First-principles data

With r2SCAN+rVV10, we obtain for N-covered NiAl(110) at a coverage of 17.3 N atoms/nm², starting from the clean surface (0.92 nm² cell) (remark: a rebuilt layer, which a real surface needn't reach; from a provisional projection) a mean ICOHP of the intact back bonds to Ni before the modification (lifted surface Al bonded to 2 N of the added atoms) of -1.63 eV and a mean ICOHP of the intact back bonds to Ni after the modification (lifted surface Al bonded to 2 N of the added atoms) of -1.48 eV.
With r2SCAN+rVV10, we obtain for H adsorbed on clean Ni(111), coverage 4.8 nm⁻² (0.62 nm² cell) (remark: from a provisional projection) a mean ICOHP of the intact back bonds to Ni before the modification (surface Ni bonded to 1 H of the added atoms) of -1.09 eV and a mean ICOHP of the intact back bonds to Ni after the modification (surface Ni bonded to 1 H of the added atoms) of -1.02 eV.